[r2SCAN] rock-salt YAs (space group Fm-3m), (001) surface, 17.5 Å film: calculated band gap = 0.0 eV
[HSE06@PBE] SnSiO4 (space group C2221), neutral Sn vacancy, 24-atom cell (remark: doubtful): calculated widest gap near the Fermi level = 2.309 eV
[LDA] intermetallic ZrMn4Al8 (space group I4/mmm): density of states within about 0.4 eV of the Fermi level = 0.676 states/eV per atom
[PBE] intermetallic FeNi6 (space group C2/m): density of states within about 0.2 eV of the Fermi level = 1.280 states/eV per atom, spin polarisation near the Fermi level = -73.42 %, largest spin moment on one atom = 2.717 μB
[PBEsol] TiMoN2 (titanium molybdenum nitride) (space group P-3m1), (10-10) face, 12.2 Å thick film: density of states within about 0.2 eV of the Fermi level = 0.427 states/eV per atom
[PBE] Ti3MoN2 (titanium molybdenum nitride) (space group Imm2), (1 0 0) face, 8.2 Å thick film (remark: doubtful: it includes the strain energy of another functional's geometry): surface energy = 1.8 J/m²
[LDA] Zr2Br7Cl (space group P1) (remark: doubtful): hole mass (harmonic mean over directions) = 1.064 m_e
[vdW-DF] TaWN2 (space group Imm2), (100) surface, 8.8 Å film: work function = 4.3 eV
[r2SCAN] NbMoN2 (niobium molybdenum nitride) (space group P3m1), neutral Mo vacancy defect (site 1 of 2), 32-site supercell: density of states within about 0.4 eV of the Fermi level = 0.348 states/eV per atom
[LDA] InAlAsSb (space group R3m), (11-20) surface, 4.3 Å film: calculated band gap = 1.5 eV
[PBEsol] low quartz (silica), (0001) face, 11.0 Å thick film: ionization potential = 8.4 eV [measured: SiO2 (amorphous): ionisation energy = 9.4 eV]
[PBE+D3(BJ)] barium tetrafluorostannate (space group P4/nmm), freestanding sheet, N = 2 layers: cleavage energy = 0.3 J/m²